{"formula": "zinc blende Si0.5Ge0.5", "case": "P replacing Ge paired with F in an interstitial position, an ordered alloy, charge 0, C3v symmetry, local vibrational mode: the 2nd highest of 5, 2-fold degenerate", "xc": "DFT (r2SCAN)", "harm. freq. [cm^-1]": 434, "vibrational wavenumber in the harmonic approximation using a cell with 64 sites and a single k point [cm^-1]": 438}
{"formula": "4H-carborundum", "case": "Nb replacing Si, in its lowest form at each charge", "xc": "DD-r2SCAN", "remark": "not checked against measurements", "min eig(P_ij), elastic dipole tensor, q = +1, E_F − E_VBM = 0 (positive for expansion) [eV]": 3.8, "intermediate principal component of the defect elastic dipole in charge state +1, Fermi energy at the valence-band maximum, positive for a defect that expands the host [eV]": 13.8, "largest principal value of the elastic dipole tensor in charge state +1 with the Fermi level at the VBM (positive for lattice expansion) [eV]": 13.8}
{"formula": "Ga on W's site in amorphous W64B20N16", "case": "mean over sites", "xc": "DFT (r2SCAN)", "remark": "not checked against measurements; a learned potential made the glass; only 2 sites gave a value; sites were chosen for an easy hop of the host's atom", "defect-pair binding energy with a neighbouring V_W (positive: attractive, negative: repulsive) [eV]": 0.32, "energy barrier for hopping into an adjacent W vacancy [eV]": 0.22, "ΔQ relative to W self-diffusion (ΔE_m − E_b, vacancy mechanism, E_b > 0 for attraction) [eV]": -0.99}
{"formula": "bond-breaking attack by aqueous OH⁻, with N(CH3)4⁺ present, on the Si–C bond of the low-k SiOCH model cluster Si(OH)2F–CH3", "case": "3 further explicit waters, etchant at 1 mol/L, its parts already together, associative path", "xc": "ωB97M-V/SMD//B3LYP-D4", "remark": "this method missed its lab check", "electronic energy of the reactant complex relative to the isolated reactants [kJ/mol]": -88.7, "electronic energy of the Si–O bond-forming first transition state with respect to the separated reactants [kJ/mol]": -40.8, "ΔE_elec of the intermediate (adduct) vs. separated reactants [kJ/mol]": -76.6, "electronic energy of the second transition state (Si–C bond breaking with hydrogen transfer) with respect to the isolated reactants [kJ/mol]": 50.6, "electronic energy of the post-reaction complex with respect to the separated reactants [kJ/mol]": -168.0}
{"formula": "reactant complex of the gas-phase protolysis Ir(acac)(CO)2 + CH3CH(CH3)OH → Ir(CH3CH(CH3)O)(CO)2 + Hacac", "case": "singlet; Hacac: acetylacetone (enol), acac: acetylacetonate", "xc": "PBE0-D3(BJ)//ωB97X-D3(BJ)", "remark": "not checked against measurements", "H(298 K) − ΣH(free reactants, 298 K) [kJ/mol]": -24.0}
{"formula": "Si(100)-(2×1), with one H on each dimer atom", "case": "etch step H(g) → H (on the site's neighbour Si), with none of the surface's bonds parted, though Si-Si is stretched to 2.9 Å (the first reaction of H• near the C-Si back bond of (*Si)2(*SiH)CH; C in place of the reacting Si atom), 1.18 nm² cell", "xc": "HSE06-D3(BJ)//r2SCAN+rVV10 with a ωB97M-V cluster correction", "remark": "not checked against measurements", "energy of the product state with respect to the non-interacting reactants [eV]": -0.97}
{"formula": "amorphous indium-zinc oxide (1:2 In:Zn)", "case": "Zn atom (bonded to 4 O; 2.87 Å from the defect) at interstitial H (charge +1; as a hydroxyl; nearest metals Zn at 2.2 Å, In at 2.5 Å, In at 2.7 Å, Zn at 2.8 Å and Zn at 2.9 Å)", "xc": "HSE06 on r2SCAN geometries", "remark": "such values missed their lab check; a learned potential made the glass", "zinc-67 quadrupolar coupling C_Q [MHz]": 21.8}
{"formula": "gas-phase dissociative electron attachment e⁻ + WCp(NO) → WCp⁻ + NO", "xc": "CCSD(T)//ωB97X-D3(BJ)", "remark": "not checked against measurements; some of this molecule's thresholds have a large triples correction; a ground state's spin is unsure", "thermodynamic threshold energy at 0 K [eV]": 2.79}
{"formula": "substitutional F on the O site in amorphous In-Ga-O (In:Ga = 1:1)", "case": "at an O site originally bonded to Ga at 1.90 Å, Ga at 1.92 Å, In at 2.24 Å, Fermi level at the conduction band minimum, against ½F2 and ½O2", "xc": "hybrid DFT (HSE06)", "remark": "a learned potential made the glass; not checked against measurements; one site in one model; may include the glass's own relaxation", "formation energy of the defect in the +1 charge state [eV]": -0.93}
{"formula": "β-Si3N4(0001) slab terminated by 6.0 NH2 and 6.0 NH per square nanometer of surface", "case": "C atom (in a molecule with no bond to the surface; bonded to 3 H and C) of intact adsorbed EtCOOH, coverage 0.67 per nm²", "xc": "HSE06 ΔSCF on r2SCAN+rVV10 geometries", "remark": "its lab check passed, but had no case like this", "C 1s binding energy (referenced to the vacuum level of the adsorbate-free surface, calibrated to one measured line) [eV]": 289.25}
{"formula": "Pt interstitial in a-Ir45Ta55", "case": "relaxed from the largest voids, mean over sites", "xc": "RPBE on r2SCAN geometries", "remark": "not checked against measurements; a learned potential made the glass", "incorporation energy with respect to bulk Pt [eV]": -0.72, "E_sol at the saddle point of the easiest hop, referenced to bulk Pt [eV]": 0.60}
{"formula": "hydroxylated m-HfO2(-111) (2.3 terminal OH, 2.3 bridging OH and 2.3 H2O nm⁻²)", "case": "reaction O-H* + Hf(NMe2)4 → O-Hf(NMe2)3* + HNMe2 (first ligand exchange), 1.31 nm² cell", "xc": "rev-vdW-DF2//r2SCAN+rVV10", "remark": "r2SCAN+rVV10 missed its lab check on barriers; a barrierless path may exist; the path ends above the lowest product, and the step's own rise may be far lower", "overall activation energy (maximum energy increase from any state to any later state, including desorption) [eV]": 0.44}
{"formula": "amorphous In2O3", "case": "In atom (bonded to 6 O and 1 H; to 6 O without the defect; 2.23 Å from the defect) at interstitial H (charge -1; as H on metal; nearest metals In at 1.7 Å, In at 2.2 Å, In at 2.6 Å, In at 2.8 Å and In at 2.9 Å)", "xc": "LAK on r2SCAN geometries", "remark": "such values missed their lab check, which had only other elements; a learned potential made the glass; usually not the lowest form at this charge", "¹¹⁵In NMR quadrupolar coupling parameter C_Q [MHz]": 227}
{"formula": "cubic gallium(III) arsenide", "case": "W replacing Ga, neutral, 1 unpaired electron", "xc": "DFT (r2SCAN)", "remark": "rough, as the forces aren't linear in the displacement; the force constants are rough; sensitive to a small gap between the defect's levels", "on-site IFC of W (softest axis) [eV/Å²]": 18.4, "on-site force constant of W along the intermediate principal axis [eV/Å²]": 18.5, "W self-force constant along the stiffest principal axis [eV/Å²]": 18.5}
{"formula": "IrSi (iridium monosilicide)", "sg": "No. 62", "case": "Re in an interstitial position", "xc": "DFT (r2SCAN)", "remark": "not checked against measurements", "heat of solution of Re from bulk rhenium [eV]": 2.99}
{"formula": "tetragonal P42/nmc HfO2 co-doped with Y on 3.12% of cation sites and H on 1.56% of anion sites", "case": "stress-free, one quasi-random Hf31YO63H cell", "xc": "r2SCAN+rVV10", "volume per cation [Å^3]": 33.07}
{"formula": "the reaction 3 MoO2Cl2(g) + 4 N2H4(g) → Mo(s) + 2 MoOCl3(g) + 4 H2(g) + 4 N2(g) + 4 H2O(g)", "xc": "ωB97M(2) with measured sublimation enthalpies", "remark": "the same calculation in ωB97M-V missed its lab check", "ΔH(298 K) of reaction [eV]": -3.75}
{"formula": "clean AlN(10-10)", "case": "ordered monolayer of the phosphonic acid C6H6F9O3P (R-PO(OH)2 → RPO3H* + H*, R = 1H,1H,2H,2H-perfluorohexyl, H* on a surface anion), 3.24 molecules per nm², 1 per cell", "xc": "rev-vdW-DF2", "remark": "this kind of calculation missed its lab check; such tilts were far too large; protons moved, so the layer isn't quite the equation's product", "angle between the chain axis and the surface normal [degrees]": 42}
{"formula": "the reaction Rh(CH2CHCH2)(CO)2* → Rh(CH2CHCH)(CO)2* + H* on Rh(211) precovered with 7.5 O per nm²", "case": "1.07 nm² cell", "xc": "RPBE//rev-vdW-DF2", "remark": "the layer rearranges into a higher form than its reference, and a lower one may exist; it binds differently on the clean surface", "TS energy shift, covered minus clean surface, gas-referenced [eV]": 2.31}
{"formula": "amorphous indium-gallium oxide (1:5 In:Ga)", "case": "O atom (bonded to 1 In and 2 Ga; 3.84 Å from the defect) at interstitial H (charge -1; as a hydroxyl; nearest metals Ga at 2.4 Å, Ga at 2.7 Å, In at 2.7 Å, Ga at 2.8 Å and In at 3.2 Å)", "xc": "LAK on r2SCAN geometries", "remark": "such values missed their lab check; a learned potential made the glass; it may ionize in a larger cell; metals trap two of the electrons, and in HSE06 such forms are almost never as stable as charge +1", "oxygen-17 quadrupolar coupling C_Q [MHz]": 4.25}
{"formula": "amorphous oxide with a metal composition of In:Ga:Zn = 1:2:1", "case": "O atom (neighbours Ga at 1.94 Å (which has 5 O), Ga at 1.98 Å (5 O), Zn at 1.99 Å (4 O), Zn at 2.48 Å (4 O); 2.53 Å from the defect) at an O vacancy (charge 0; the missing O was bonded to 1 In and 2 Zn; nearest metals Zn at 1.6 Å, In at 1.6 Å, Zn at 1.9 Å, Ga at 3.4 Å and Ga at 3.6 Å), 1 eV broadening, energy scale calibrated to ZnO's measured peak", "xc": "LAK with a full core hole on r2SCAN geometries", "remark": "such values missed their lab check; a learned potential made the glass", "leading-edge position of the O K-edge XAS at σ_abs = 0.25 Mb [eV]": 531.83, "spectral centroid E_c of the oxygen K-edge absorption in the range 528 to 548 eV [eV]": 538.22, "O K-edge NEXAFS peak position (1st of 3) [eV]": 533.3, "O K-edge absorption peak energy (2nd of 3 peaks) [eV]": 534.9, "O K-edge absorption peak energy (3rd of 3 peaks) [eV]": 540.5}
{"formula": "Si-terminated hexagonal MoSi2(10-11) slab with F in a subsurface interstitial position", "case": "the most weakly bound atom of an adsorbed layer of 9.8 F atoms/nm² (7 per cell), with the others left on the surface, most stable site up to 2.15 Å deep", "xc": "rev-vdW-DF2", "remark": "this method missed its lab check on pure metals; a whole plane shifted sideways, so it may depend on the slab's size; reference state: metastable, as a structure with a displaced host atom lies lower", "energy relative to adsorbed F [eV]": 3.82}
{"formula": "layered hexagonal phase of AlN containing calcium at 8.33% and zirconium at 8.33% of the cation sites, constrained to stay flat", "case": "clamped to the wurtzite phase's (0001) plane at +3% biaxial strain, one quasi-random Al40Ca4Zr4N48 cell", "xc": "DFT (LDA)", "remark": "not checked against measurements", "energy relative to the wurtzite film [meV per formula unit]": 140.8}
{"formula": "Al3Os2", "sg": "No. 139", "case": "freestanding [110]-oriented nanowire, 0.77 nm in diameter,, 15 atoms per repeat, as Al9Os6, 300 K, current along the wire", "xc": "PBEsol on rescaled r2SCAN geometries", "remark": "not checked against measurements", "ballistic Landauer conductance [G₀]": 5.17, "ballistic conductance per unit area [×10¹⁵ S/m²]": 0.859, "bulk-normalized ballistic conductance per area": 1.48, "fraction of bulk conductivity at the same constant scattering time": 0.850, "G↑/(G↑ + G↓) in the ballistic limit (↑ = majority spin) [%]": 48}